Computed values

## aqueous conversion of [Cu(C2H4NO2)(H2O)] (distorted T-shaped, singlet, ligand bound by 1 amine N and 1 carboxyl O) to [Cu(C2H4NO2)(H2O)3] (seesaw, singlet, ligand bound by 1 amine N), balanced by liquid water; ligand, in any protonation state: glycinate
ωB97M-V/SMD//B3LYP-D4 with no outer waters results
remark: not checked against measurements
Gibbs energy change under standard-state conditions at 25 °C: 24.8 kJ mol⁻¹